Simulation summary

With DFT-r2SCAN, we obtain for monoclinic La2 O6 Ru1 Zn1 (space group #11) a cell volume per atom of 12.6 A^3/atom.

Calculations on Y9Mg3C2 (space group P-3m1) with DFT-r2SCAN yield a cell volume per atom of 26.9 A^3/atom.